Computed values

## CuPt-ordered GaP₀.₅As₀.₅, +2% [112̄0] uniaxial strain
DFT-PBE results
volume per atom: 22.5 Å³/atom